Computed values

1. clean (010) face of orthorhombic NiSi (Pnma, shortest axis b), surface Ni atom (bonded to 6 Si, and to Ti of the adsorbate; 1.5 Å below the adsorbate-free surface's top heavy atom; one of 2 alike) beside intact adsorbed TiI4, θ = 0.89 nm⁻²: r2SCAN ΔSCF on r2SCAN+rVV10 geometries (remark: its lab check passed, but had no case like this; the thin slab distorts; the surface is metastable, as it has a lower form; partly dissociated, with a bond stretched by over 18%; at best metastable, as a reacted form is lower) Ni 2p3/2 BE shift from the substrate signal -0.43 eV, initial-state term of ΔE<sub>B</sub>(Ni 2p3/2) relative to the substrate line -0.38 eV, final-state (screening) contribution to the Ni 2p3/2 binding energy shift from the substrate line -0.05 eV
2. In–P oxidation by H<sub>2</sub>O<sub>2</sub>(aq) in InP modeled as the In(OH)<sub>2</sub>(H<sub>2</sub>O)-PH<sub>2</sub> cluster, no further explicit waters, etchant at 1 mol/L, an alternative to the lowest path found, multistep oxidation: PBE0-D3(BJ)/SMD//B3LYP-D4 (remark: this method missed its lab check; the vibrations don't confirm a saddle; the metal has fewer neighbors than in many solids, so may react far more easily than its film; the metal may hold too few waters; ωB97M-V's barriers on metals are below measured ones) maximum Gibbs energy rise from the reactants or any minimum to a later transition state at 25 °C 103.9 kJ mol⁻¹
3. alpha-quartz SiO<sub>2</sub>, complex formed by potassium at an interstitial site and a boron-on-silicon substitution, charge +1, spin 1/2, about C1 symmetry, nucleus: Si with 4 O at 1.60 to 1.62 Å, 3.78 Å from the atom with the most spin: PBEsol on HSE06 geometries (remark: the isotropic part lacks core polarization) ²⁹Si isotropic hyperfine coupling constant 4.93 MHz, anisotropic HF interaction constant b for ²⁹Si (defined by A∥ = a + 2b) -0.42 MHz
4. Si-N hydrolysis at SiF<sub>2</sub>-NH in the silicon nitride model ring SiF<sub>2</sub>NH(SiH<sub>2</sub>NH)<sub>3</sub> (aq), 3 additional explicit water molecules, pure water, associative mechanism: LC-ωPBE-D3(BJ)/SMD//B3LYP-D4 (remark: this method missed its lab check; ωB97M-V's Si-N barriers are far below those from measured etch rates) maximum Gibbs energy rise from the reactants or any minimum to a later transition state at 25 °C 40.4 kJ mol⁻¹, log10 of the Eyring rate constant per bond (s⁻¹) in pure water at 25 °C 5.7
5. rupture of the Si–O linkage of Si(OSiH<sub>3</sub>)(OH)F-OSiH<sub>3</sub> (a molecular model of SiO<sub>2</sub>) on attack by HF together with H<sub>3</sub>PO<sub>4</sub> in water, associative reaction path, 1 M etchant as a preformed complex, 3 added explicit waters: LC-ωPBE-D3(BJ)/SMD//B3LYP-D4 (remark: this method missed its lab check; the change with temperature is unreliable) per-bond log10 TST rate (rate in s⁻¹) for 1 M preassociated etchant at T = 80 °C 5.3, per-bond log10 TST rate (rate in s⁻¹) for 1 M preassociated etchant at T = 160 °C 4.9
6. WSi2 [I4/mmm], 0.2 at.% excess Si: r2SCAN + dilute-defect thermodynamics (remark: this method missed its lab check on diffusion in compounds; a lower path may exist; uses lower magnetic states in which it wasn't relaxed; may not be converged with the cell's size) effective activation energy for diffusion along c via the W antisite-vacancy pair at 300 °C (formation + migration) 12.90 eV, effective E<sub>a</sub> of diffusion by the divacancy mechanism at 300 °C, c direction, sum of formation and migration energies 8.26 eV
7. sapphire (Al<sub>2</sub>O<sub>3</sub>), niobium-on-aluminum substitution, charge +1, spin 1/2, about C1 symmetry, nucleus: Al with 6 O at 1.84 to 1.99 Å, 3.54 Å from the atom with the most spin: HSE06 ²⁷Al C<sub>Q</sub> -3.37 MHz, η<sub>EFG</sub> 0.76, net spin within the atom's Voronoi cell 0.005 electrons, PAW-sphere s spin population of the atom 0.002 electrons, integrated p spin density inside the atomic PAW sphere 0.003 electrons, d-orbital spin population in the atom's PAW sphere 0.001 electrons
8. gaseous THF, name: tetrahydrofuran: binary-encounter-Bethe (BEB) theory on G0W0 levels//ωB97X-D3(BJ) (remark: not checked against measurements) electron kinetic energy at the ionisation cross-section peak (E<sub>peak</sub>) 78 eV
9. the gas-phase protolysis WCl6 + HBr → WBrCl5 + HCl: transition-state theory with Eckart tunneling on ωB97M-V//ωB97X-D3(BJ) (remark: this method missed its lab check on rates) decadic logarithm of the fraction of reactive collisions in the infinite-pressure limit at 100 °C -19.0, decadic logarithm of the fraction of reactive collisions in the infinite-pressure limit at 200 °C -15.6, decadic logarithm of the fraction of reactive collisions in the infinite-pressure limit at 300 °C -13.3, decadic logarithm of the fraction of reactive collisions in the infinite-pressure limit at 400 °C -11.7
10. cubic Y<sub>2</sub>O<sub>3</sub> [Ia-3], titanium-on-yttrium substitution, on Y bonded to 6 O at 2.28 Å on average, magnetization 1 μB per cell at charge 0 and 2 μB per cell at charge -1: HISS (remark: a lower electronic state was found; such values missed their lab check) vertical excitation energy from the defect level to the CBM, initial charge state -1 2.09 eV
11. the aqueous cleavage of the Si-Si bond of SiH2-Si on an edge of a ten-atom cage cut from silicon and capped with H, as on a (100) face (a cluster model of silicon) by OH⁻ with N(CH3)4⁺, 3 further explicit waters, etchant at 1 mol/L, its parts already together, associative path: ωB97M-V/SMD//B3LYP-D4 (remark: this method missed its lab check) Gibbs free energy of the reactant complex relative to the separated reactants at 25 °C 23.9 kJ mol⁻¹, Gibbs free energy change at 25 °C from the separated reactants to transition state 1 (Si-O bond-forming step) 37.6 kJ mol⁻¹, Gibbs free energy of the first intermediate (adduct) relative to the separated reactants at 25 °C 7.3 kJ mol⁻¹, Gibbs free energy change at 25 °C from the separated reactants to the second intermediate, with the bond broken and a new group bonded to the central atom 1.5 kJ mol⁻¹, G(TS3, H transfer) − G(isolated reactants) at 25 °C 20.8 kJ mol⁻¹, ΔG(separated reactants → product complex) at 25 °C -57.0 kJ mol⁻¹
12. (2×1) dimer reconstruction of silicon (100) bearing one chemisorbed hydrogen atom on each dimer atom, reaction Si-H* + AlMe2Cl → Si-Me* + AlHMeCl (ligand's swap with surface hydrogen), cell area 1.18 nm²: r2SCAN+rVV10 (remark: not checked against measurements) energy change on reactant adsorption (adsorbed minus separated) -0.59 eV, reaction energy with reactants and products at infinite separation 0.06 eV, relative energy of the adsorbed product state before desorption (separated reactants = 0) -0.43 eV, energy change on desorption of the product molecule (adsorbed → gas) 0.49 eV